Calculated properties

Formula	Space group	Case	Functional	ρ × λ parallel to the c axis [10⁻¹⁶ Ω m²]
Hf3CN2	P-62m, no. 189	on the lattice of Nb3CN2	PBEsol	5.998